Simulation summary

a film of TiAl on GaAs(001) was studied in r2SCAN with HSE06 band edges (remark: this method failed a lab check: a barrier's change between two contacts on one III–V crystal; this method failed a lab check: a barrier's change between two nitrides or other such compounds on Si or Ge), where its electron barrier equals 0.295 eV and its hole barrier equals 0.930 eV.
Within r2SCAN with HSE06 band edges, a film of Tb on ZnS(001) (remark: this method failed a lab check: a barrier's change between two contacts on one III–V crystal; this method failed a lab check: a barrier's change between two nitrides or other such compounds on Si or Ge; 4f levels left out) is found to have an electron barrier of 1.40 eV and a hole barrier of 1.96 eV.
Fm-3m Pt(111) on Fddd Ag2SO4(001) was studied in r2SCAN+rVV10 with HSE06 band edges (remark: this method failed a lab check: a barrier's change between two metals on one substrate), where its electron barrier equals 1.78 eV and its hole barrier equals 1.38 eV.
Within r2SCAN with HSE06 band edges, a film of V on SiGe(001) is found to have an electron barrier of 0.616 eV and a hole barrier of 0.419 eV.
a TiN(001) coating on Sr-ended SrZrO3(101) was studied in r2SCAN+rVV10 with HSE06 band edges, where its electron barrier equals 0.492 eV.
the PtSn(10-10)/AlN(11-20) contact was studied in r2SCAN+rVV10 with HSE06 band edges (remark: this method failed a lab check: a barrier's change between two metals on one substrate), where its electron barrier equals 2.98 eV and its hole barrier equals 2.67 eV.
a Ni(001) coating on Mg2SiO4(100) was studied in r2SCAN+rVV10 with HSE06 band edges, where its electron barrier equals 3.03 eV.
the PdAs2(110)/La2Hf2O7(110) contact was studied in r2SCAN+rVV10 with HSE06 band edges (remark: this method failed a lab check: a barrier's change between two metals on one substrate), where its electron barrier equals 2.81 eV and its hole barrier equals 3.10 eV.
Within r2SCAN+rVV10 with HSE06 band edges, Fm-3m VN(100) on Fm-3m CaS(100), fit 2 (remark: this method failed a lab check: a barrier's change between two metals on one substrate) is found to have an electron barrier of 1.21 eV and a hole barrier of 2.18 eV.
the Mg(0001)/KI(100) contact was studied in r2SCAN+rVV10 with HSE06 band edges (remark: this method failed a lab check: a barrier's change between two metals on one substrate), where its electron barrier equals 1.82 eV and its hole barrier equals 2.89 eV.
Within r2SCAN with HSE06 band edges, a film of Na on AlSb(001) (remark: this method failed a lab check: a barrier's change between two contacts on one III–V crystal; this method failed a lab check: a barrier's change between two nitrides or other such compounds on Si or Ge) is found to have an electron barrier of 0.874 eV and a hole barrier of 0.697 eV.
the Ti(10-10)/BP(100) contact was studied in r2SCAN+rVV10 with HSE06 band edges (remark: this method failed a lab check: a barrier's change between two metals on one substrate), where its electron barrier equals 1.03 eV and its hole barrier equals 0.924 eV.
Within r2SCAN with HSE06 band edges, a film of Zn on InGaAs2(001) (remark: this method failed a lab check: a barrier's change between two contacts on one III–V crystal; this method failed a lab check: a barrier's change between two nitrides or other such compounds on Si or Ge) is found to have an electron barrier of 0.00785 eV and a hole barrier of 0.511 eV.
Measurements on In on GaSb find a Schottky barrier for electrons of 0.6 eV (300 K, n-type; average where reported values spread). Within r2SCAN+rVV10 with HSE06 band edges, the In(101)/GaSb(110) contact, coincidence cell 3 (remark: this method failed a lab check: a barrier's change between two metals on one substrate) is found to have an electron barrier of 0.555 eV and a hole barrier of 0.0598 eV.
Within r2SCAN+rVV10 with HSE06 band edges, the Bi3Se4(0001)/SnO2(101) contact (remark: this method failed a lab check: a barrier's change between two metals on one substrate) is found to have an electron barrier of -0.0415 eV and a hole barrier of 2.89 eV.
Experiment gives Ag on ZnSe a Schottky barrier for electrons of 1.21 eV (300 K, n-type). Within r2SCAN+rVV10 with HSE06 band edges, the Ag(110)/ZnSe(110) contact (remark: this method failed a lab check: a barrier's change between two metals on one substrate) is found to have an electron barrier of 1.03 eV and a hole barrier of 1.31 eV.
Within r2SCAN+rVV10 with HSE06 band edges, Fm-3m Au(110) on Fd-3m Y2Ti2O7(110) (remark: this method failed a lab check: a barrier's change between two metals on one substrate) is found to have an electron barrier of 1.47 eV and a hole barrier of 3.03 eV.
Within r2SCAN+rVV10 with HSE06 band edges, the Rh(111)/1L WSi2N4 contact (remark: this method failed a lab check: a barrier's change between two contacts, against spectra) is found to have an electron barrier of 1.37 eV and a hole barrier of 1.32 eV.
Fm-3m ErSb(100) on Fm-3m SrSe(100) was studied in r2SCAN+rVV10 with HSE06 band edges (remark: this method failed a lab check: a barrier's change between two metals on one substrate; 4f levels left out), where its electron barrier equals 0.633 eV and its hole barrier equals 2.31 eV.
the Zr5Te4(110)/ZnSiN2(100) contact was studied in r2SCAN+rVV10 with HSE06 band edges (remark: this method failed a lab check: a barrier's change between two metals on one substrate), where its electron barrier equals 2.32 eV and its hole barrier equals 2.56 eV.
the fcc Co(111)/cubic C(111) contact was studied in r2SCAN+rVV10 with HSE06 band edges (remark: this method failed a lab check: a barrier's change between two metals on one substrate), where its electron barrier equals 4.50 eV and its hole barrier equals 0.809 eV.
P6/mmm ZrB2(10-11) on P21/c HfO2(11-1) was studied in r2SCAN+rVV10 with HSE06 band edges (remark: this method failed a lab check: a barrier's change between two metals on one substrate), where its electron barrier equals 1.99 eV and its hole barrier equals 3.67 eV.
Within r2SCAN+rVV10 with HSE06 band edges, the YH2(110)/hexagonal GaN(11-20) contact, coincidence cell 3 (remark: this method failed a lab check: a barrier's change between two metals on one substrate) is found to have an electron barrier of 0.754 eV and a hole barrier of 2.45 eV.
Within r2SCAN+rVV10 with HSE06 band edges, an Ir(001) coating on BeAl2O4(100) is found to have an electron barrier of 5.26 eV.